Calculated properties

PdSn5O12 (space group P2/m) was studied in r2SCAN, where its V/N equals 11.8 A^3/atom.